Calculated properties

Within HSE06 on r²SCAN geometries, an O atom (neighbours Ga at 1.90 Å (which has 3 O), Zn at 1.95 Å (4 O), Zn at 2.02 Å (4 O), Zn at 2.04 Å (4 O); 2.84 Å from the defect) at an O vacancy (charge +1; the missing O was bonded to 1 Ga and 3 Zn; nearest metals Ga at 1.8 Å, Zn at 2.1 Å, Zn at 2.9 Å, Zn at 3.1 Å and Ga at 3.3 Å) in amorphous phase of InGaZnO4 (3 K/ps quench) (remark: a learned potential made the glass; it may ionize in a larger cell; this form is never the stable one in HSE06) is found to have a s-like net spin within the atom's PAW radius of 0.008 electrons and a np↑ − np↓ within the atomic PAW sphere of 0.058 electrons.